Simulation summary

At the transition-state theory on HSE06-D3(BJ)//r2SCAN+rVV10 level, the reaction C4H12NSi* + NH3 → C4H14N2Si + H* at a full inhibitor layer of bis(dimethylamino)dimethylsilane (bound by SiMe2(NMe2)2 + H* → SiC4H12N* + C2H7N; 2.1 per nm²) on amorphous SiO2 with 4.1 OH per nm² (1.45 nm² cell, gas at 10 Pa) (remark: r2SCAN+rVV10 missed its lab check on layers' densities and losses; one patch of a glass that a learned potential made; the slab has a lower form) shows an Arrhenius activation energy E<sub>a</sub> with the adsorbed state as initial state, T = 250 °C of 1.14 eV, a log10(k/s⁻¹) from the adsorbed state at 250 °C of 0.0, a log10 of the rate constant of the reverse reaction in s⁻¹ at 250 °C of 4.6, a −k<sub>B</sub> d ln k<sub>des</sub>/d(1/T) of the gaseous product at 250 °C of 1.04 eV, a log10 of the rate coefficient for desorption of the gaseous product in s⁻¹ at 250 °C of 8.7 and a decadic logarithm of the reaction probability per incident molecule at 250 °C of -13.3.